Computed values

Task: estimate the PBEsol result for ordered AgBiSe$_{0.5}$S$_{2.5}$ (Cm, no. 8) (at 3 GPa) (remark: doubtful: the average over energy may be far from the value at the Fermi level itself, and can even change the other way).
Answer: density of states within about 0.2 eV of the Fermi level 0.422 states/eV per atom